DFT results

Q: What does PET-OMAD-S (machine-learned potential) give for Al3BP4 [P-43m]?
A: The energy of formation is -0.39 eV per atom.

Task: estimate the RPBE result for TiZr2TaN4 [P4/mmm].
Answer: energy of formation -1.53 eV per atom

Q: What does PET-MAD-S 1.6 (machine-learned potential) give for Ti2TaHfN4 [I-4m2]?
A: The energy of formation is -1.73 eV per atom.

Task: estimate the r2SCAN meta-GGA result for RbCsO6Br2 [R3m] (remark: doubtful).
Answer: energy of formation -0.75 eV per atom

Q: What does DFT (PBEsol) give for L21 InCu2Ti?
A: The energy of formation is -0.15 eV per atom.

Task: estimate the TPSS result for LaRh2B2C [I4/mmm] (remark: doubtful: it includes the strain energy of another functional's geometry).
Answer: energy of formation -0.61 eV per atom

Task: estimate the PET-OMAD-S (machine-learned potential) result for CdGeP2 chalcopyrite.
Answer: energy of formation -0.10 eV per atom
In experiments on it, the formation enthalpy is -97.2 kJ/mol.

Q: What does r2SCAN meta-GGA give for HfTiGe2Si2 [F222]?
A: The energy of formation is -0.42 eV per atom.

Task: estimate the PET-OMat-S (machine-learned potential) result for ordered Hf0.5Ti0.5N [R3m].
Answer: energy of formation -1.49 eV per atom

Q: What does r2SCAN meta-GGA give for YTlTe2 [R-3m] (remark: doubtful: it includes the strain energy of another functional's geometry)?
A: The energy of formation is -1.25 eV per atom.

Task: estimate the DFT (PBEsol) result for Sn2Li5 [R-3m].
Answer: energy of formation -0.43 eV per atom
As measured, it has a formation enthalpy of -282 kJ/mol, or -0.417 eV/atom (δ).

Task: estimate the r2SCAN meta-GGA result for ordered Zr0.25Hf0.75C [Pmmm].
Answer: energy of formation -1.15 eV per atom

Task: estimate the r2SCAN meta-GGA result for MoGe [P-6m2].
Answer: energy of formation -0.06 eV per atom

Q: What does r2SCAN meta-GGA give for HfWTiC [P-6m2]?
A: The energy of formation is -0.31 eV per atom.

Q: What does DFT (PBEsol) give for CuIrNb2 [Pmm2]?
A: The energy of formation is -0.23 eV per atom.

Q: What does MACE-MPA-0 (machine-learned potential) give for MoHfN [P3m1]?
A: The energy of formation is -0.77 eV per atom.